First-principles data

Within r2SCAN, Zr4AlGe7 (space group I-4m2) is found to have a ⟨V$_{Bader}$⟩(Zr) of 14.7 Å3, a ⟨V$_{Bader}$⟩(Al) of 13.1 Å3 and a ⟨V$_{Bader}$⟩(Ge) of 20.9 Å3.

Within r2SCAN+rVV10, NaLiCaCl$_{4}$ (space group Imma, No. 74) is found to have a ⟨V$_{Bader}$⟩(Na) of 8.8 Å3, a ⟨V$_{Bader}$⟩(Li) of 3.9 Å3, a ⟨V$_{Bader}$⟩(Ca) of 12.9 Å3 and a ⟨V$_{Bader}$⟩(Cl) of 35.2 Å3.